DFT results

| crystal | system | method | remark | adsorption energy relative to that on the clean surface (positive = destabilized) [eV] |
|---|---|---|---|---|
| single O atom adsorbed on Ir(211) with 1.6 preadsorbed hexafluoroacetylacetonate ligands per nm² | 1.82 nm² cell, hfac: hexafluoroacetylacetonate | r2SCAN+rVV10//rev-vdW-DF2 | the same calculation in rev-vdW-DF2 missed its lab check on clean surfaces; the clean surface's cell may differ in width | 0.27 |
| HCHO(ads) on Ru(0001) at a preadsorbed p-cymene coverage of 0.6 nm⁻² | 1.59 nm² cell, cymene: p-cymene | rev-vdW-DF2 | this method missed its lab check on clean surfaces; the clean surface's cell may differ in width | -0.06 |